First-principles data

Formula	Space group	System	Theory	Magnetic moment [μB/atom]
rhombohedral CCr₂N	No. 166	alternating spin-up and spin-down (11-20) planes	LDA	0.00